Simulation summary

## 5-layer stack of BN in Ab Ca Bc Cb Bc stacking, stacking sequence read from the bottom up, capital letters denote anions
HSE06 on r²SCAN+rVV10 geometries results
remark: not checked against measurements
atom-averaged electrostatic potential of layer 2 minus that of layer 1 (counting from the bottom): -91.2 mV
atom-averaged electrostatic potential of layer 3 minus that of layer 2 (counting from the bottom): -114.5 mV
atom-averaged electrostatic potential of layer 4 minus that of layer 3 (counting from the bottom): -2.2 mV
atom-averaged electrostatic potential of layer 5 minus that of layer 4 (counting from the bottom): -21.7 mV

## a 3-layer stack of WS2 in AbA CaC AbA stacking, sites lettered from the bottom, anions in capitals
r²SCAN+rVV10 results
remark: not checked against measurements
atom-averaged electrostatic potential of layer 2 minus that of layer 1 (counting from the bottom): 60.1 mV
sheet density of electrons donated by layer 1 to layer 2 above: -1.73 ×10¹² cm⁻²
atom-averaged electrostatic potential of layer 3 minus that of layer 2 (counting from the bottom): -60.1 mV
sheet density of electrons donated by layer 2 to layer 3 above: 1.73 ×10¹² cm⁻²

## 5-layer stack of MoS2 in AbA CaC AbA BaB AbA stacking, stacking sequence read from the bottom up, capital letters denote anions
rev-vdW-DF2 with spin-orbit coupling results
remark: not checked against measurements
atom-averaged electrostatic potential of layer 2 minus that of layer 1 (counting from the bottom): 70.1 mV
atom-averaged electrostatic potential of layer 3 minus that of layer 2 (counting from the bottom): -62.0 mV
atom-averaged electrostatic potential of layer 4 minus that of layer 3 (counting from the bottom): -1.7 mV
atom-averaged electrostatic potential of layer 5 minus that of layer 4 (counting from the bottom): -8.7 mV

## 5-layer stack of WSe2 in AbA BcB AbA BcB CaC stacking, stacking sequence read from the bottom up, capital letters denote anions
HSE06 on r²SCAN+rVV10 geometries results
remark: not checked against measurements
atom-averaged electrostatic potential of layer 2 minus that of layer 1 (counting from the bottom): -36.0 mV
atom-averaged electrostatic potential of layer 3 minus that of layer 2 (counting from the bottom): 44.0 mV
atom-averaged electrostatic potential of layer 4 minus that of layer 3 (counting from the bottom): -45.3 mV
atom-averaged electrostatic potential of layer 5 minus that of layer 4 (counting from the bottom): -52.1 mV

## 4-layer stack of H-MoTe2 in AbA CaC AcA CaC stacking, stacking sequence read from the bottom up, capital letters denote anions
r²SCAN+rVV10 results
remark: not checked against measurements
atom-averaged electrostatic potential of layer 2 minus that of layer 1 (counting from the bottom): 56.0 mV
sheet density of electrons donated by layer 1 to layer 2 above: -1.66 ×10¹² cm⁻²
atom-averaged electrostatic potential of layer 3 minus that of layer 2 (counting from the bottom): 1.3 mV
sheet density of electrons donated by layer 2 to layer 3 above: -0.03 ×10¹² cm⁻²
atom-averaged electrostatic potential of layer 4 minus that of layer 3 (counting from the bottom): -6.7 mV
sheet density of electrons donated by layer 3 to layer 4 above: 0.12 ×10¹² cm⁻²

## 4-layer stack of InSe in AbbA BccB CaaC BccB stacking, stacking sequence read from the bottom up, capital letters denote anions
DFT-LDA results
remark: not checked against measurements
atom-averaged electrostatic potential of layer 2 minus that of layer 1 (counting from the bottom): 6.0 mV
atom-averaged electrostatic potential of layer 3 minus that of layer 2 (counting from the bottom): -15.1 mV
atom-averaged electrostatic potential of layer 4 minus that of layer 3 (counting from the bottom): -2.1 mV